Q: What does DFT-HSE06 give for N on O's site in wurtzite ZnO in P63mc (charge +1, 2 unpaired electrons) (remark: from a small supercell, whose images affect the defect strongly)?
A: The N-Zn bond length (2 nearest Zn atoms) is 2.02 Å, the force constant k of the N–Zn stretch (2 nearest Zn atoms) is 3.3 eV/Å², the N–Zn distance (3rd nearest Zn atom) is 2.11 Å, the spring constant for stretching between nitrogen and the 3rd closest zinc atom is 1.1 eV/Å², the d(N–Zn) for the 4th nearest Zn atom is 2.35 Å and the k_stretch(N–Zn) for the 4th nearest Zn is -0.8 eV/Å².